Computed values

Q: What does RPBE//rev-vdW-DF2 give for CHCHC(CCH)CHC* → CHCC(CH)CHC* + CH* on Ru(10-15) (remark: not checked against measurements)?
A: The energy of reaction with all species adsorbed separately is 0.10 eV.

Task: estimate the optB88-vdW//rev-vdW-DF2 result for the decomposition of a surface-bound C6 chain to 2 CCC adsorbates on the (321) surface of molybdenum (chain-C6: a chain of bare carbon atoms) (remark: not checked against measurements).
Answer: energy of reaction with all species adsorbed separately -0.43 eV